Computed values

initially bare Si(100), with buckled dimers (p(2×2)), after adsorbing 3.4 I per nm², reaction I(g) → I(surface), 1.18 nm² cell; rev-vdW-DF2//r²SCAN+rVV10 (remark: r2SCAN+rVV10 missed its lab check on metals); mean reaction energy between zero coverage and this coverage: -2.98 eV
adsorbate-free RuAl(110), ordered monolayer of the thiol C11H24OS (R-SH → RS* + ½ H2, R = 11-hydroxyundecyl), 3.19 molecules/nm², 2 per cell; rev-vdW-DF2 (remark: this kind of calculation missed its lab check; r2SCAN+rVV10's magnetism here may be an artefact; such changes were mostly too negative); work function shift ΔΦ on coating: -1.14 eV
substitutional Pd (Si site, 2.6 Å deep) in Si-terminated RhSi(011) (MnP prototype), crystal axes b, a, c in order of increasing length; r²SCAN+rVV10 on rescaled rev-vdW-DF2 geometries (remark: the same calculation in rev-vdW-DF2 missed its lab check on pure metals); substitutional energy of Pd at the Si site (μ_Pd and μ_Si from the pure solids): 3.10 eV; E_seg (vs. equivalent site 4.2 Å deep, negative when this site is preferred): -0.12 eV
otherwise clean Al0.5Ga0.5N(10-10), reaction CH3* + H* → CH4(g) (recombinative desorption) at two bonded surface atoms (Ga-CH3 and N-H), 1.27 nm² cell; r²SCAN+rVV10 (remark: one random arrangement of the alloy); TS distance between the C and H atoms that become bonded: 1.37 Å; d(Ga–C) at the TS (bond cleaved): 2.19 Å; d(N–H) at the TS (bond cleaved): 1.47 Å; lower bound on the magnitude of the imaginary frequency at the transition state: 1505 cm⁻¹
cubic magnesium monoxide (space group No. 225), lithium dopant on a magnesium site, charge +1, spin 1, about Cs symmetry, nucleus: O with 5 Mg at 2.12 to 2.23 Å and 1 Li at 2.31 Å, with the most spin, mean of 2 alike; HSE06 (remark: HSE06, which gave the structure, may spread the hole too far); isotropic part of the ¹⁷O hyperfine tensor: -18.2 MHz; A_dip(¹⁷O) (A∥ = A_iso + 2A_dip): -47.7 MHz; nuclear quadrupole coupling constant of ¹⁷O: -12.4 MHz; quadrupolar asymmetry parameter ηQ: 0.03; Voronoi atomic spin population ρ: 0.634 electrons; net s-electron spin within the atom's projector augmented-wave sphere: 0.009 electrons
amorphous Y2Si2O7, reaction Si-O + HF → Si-F + H-O of one molecule with one Si-O bond, at one 1.65 Å bond picked for a low product, with the attacked Si bonded to 4 O, and the leaving O to 1 Si and 2 Y at angles of 92° and 122° to the bond; PBE0-D3(BJ) on r²SCAN+rVV10 geometries (remark: the same calculation in r2SCAN+rVV10 missed its lab check on reaction energies; a learned potential made the glass; other bonds change too; the search is unsure in glasses with a metal; the molecule falls apart with no barrier); ΔrE relative to the infinitely separated molecule and glass, negative if exoergic: -1.30 eV
threefold-coordinated Si atom with one dangling bond and three O neighbours, near the interface between SiO₂ and Si₀.₇₅Ge₀.₂₅(001) strained to the Si lattice, 3.6 Å into the amorphous SiO2 from interface 2, total charge 0, reaction: Si-H + NH3 → Si-NH2 + H2; r²SCAN + transition-state theory with a kT/h prefactor (remark: one path at one site in one model; the products have a lower arrangement; not checked against measurements); log10 of the reverse-reaction rate per second with zero-point vibrational energy correction, 125 °C: -8.6; log10 of the reverse-reaction rate per second with zero-point vibrational energy correction, 400 °C: 0.4
hexagonal La2O3 (space group P-3m1), N on O's site next to a vacancy of La, charge +1, at a 4-fold site of O, C1 symmetry, local vibrational mode: the highest of 3; HSE06 at r²SCAN's lattice (remark: its lab check passed, but had no case like this); harmonic frequency: 1121 cm⁻¹